First-principles data

PBEsol gives Ti3MoGe2 (P4/mmm) (remark: without LO-TO splitting) a highest zone-center phonon frequency of 263 cm-1.